DFT results

compound  symmetry  method  remark  energy of mixing from HgSe and HgS in the P63mc structure [meV/atom]
monoclinic Hg₂SeS  Cm  HSE  doubtful: it includes the strain energy of another functional's geometry  7.039